First-principles data

| Compound | Space group | Theory | Elastic constant C44 [GPa] | Poisson's ratio (Hill average) | Longitudinal speed of sound in a polycrystal [km/s] | Transverse speed of sound in a polycrystal [km/s] | Elastic Debye temperature [K] |
|---|---|---|---|---|---|---|---|
| Hf₂GaSi₃ | R3̄m | PET-OMAD-S (machine-learned potential) | 10.59 | 0.439 | 4.024 | 1.324 | 180.2 |